First-principles data

Formula & Space group & System & Method & Remark & Result \\
\hline
TiWS2Te2 & P3m1 & - & TM & - & D(E) averaged from about 0.2 eV below to about 0.2 eV above E_F 0.353 states/eV per atom \\
KNa2CdH5 & Immm, #71 & - & AM05 & - & reciprocal of the direction-averaged inverse hole effective mass 0.467 m_0 \\
IrRu3 & Imm2, #44 & - & DFT-r2SCAN & - & average distance d_avg from Ir to the 12 nearest atoms 2.684 Å \\
MgIn2SnAs4 & I-42m, #121 & - & DFT (LDA) & without LO-TO splitting & highest optical phonon frequency at Γ 300 cm^-1 \\
Ba5N2S2 & C2/m, #12 & - & WC & - & theoretical band gap 0.65 eV \\
CrB-type NbB & Cmcm & +4.5% shear strain between [001] and [010] & PET-OMAD-S (machine-learned potential) & without LO-TO splitting & highest optical phonon frequency at Γ 627 cm^-1 \\
Ca6Se3O2 & C2/m, #12 & (001)-plane biaxial strain: -1% & DFT-r2SCAN & - & energy relative to the unstrained structure 1.769 meV per atom; mean in-plane stress σ_∥ (positive = tensile) -1.259 GPa \\
AgInAt4 & I-4, #82 & (001)-plane biaxial strain: -0.8% & DFT-r2SCAN & - & volume per atom 45.9 Å3/atom \\
SnPtS3Se & Cm, #8 & +3% strain applied along the [001] axis & HSE06+D3(BJ) & - & theoretical min. direct gap 1.747 eV; energy relative to the unstrained structure 8.029 meV per atom; tension-positive uniaxial stress 4.219 GPa \\
SrCdZnSi2 & I-4m2 & - & WC & - & D(E) averaged from about 0.2 eV below to about 0.2 eV above E_F 0.196 states/eV per atom \\
Na3LuI6 & R3, #146 & - & PET-MAD-S 1.6+D3(BJ) (machine-learned potential) & - & volume per atom 36.6 Å3/atom \\
RuAgZn2 & P4/mmm, #123 & constrained to the RuCuZn2 lattice & DFT-r2SCAN & - & lowest zone-centre optic mode frequency (negative when imaginary) 140.0 cm^-1; e-ph resistivity at 300 K (I ∥ ab) 3.882 μΩ·cm; c-axis ρ_e-ph at 300 K 8.064 μΩ·cm; EPC constant λ 0.119; electronic mean free path ℓ at 300 K 26.30 nm \\
SnGeSSe & R3m, #160 & P = 1 GPa & SCAN & - & theoretical min. direct gap 0.370 eV \\
tetragonal KN3 & I4/mcm & - & evGW0@PBEsol & - & theoretical band gap 7.45 eV \\
ZnMnP & P4/nmm, #129 & - & SOGGA & - & magnetization M 0.24 μ_B/atom \\
ordered Cd0.2Zn0.8S & R3m, #160 & - & DFT (LDA) & - & effective mass of electrons 0.15 m_0 \\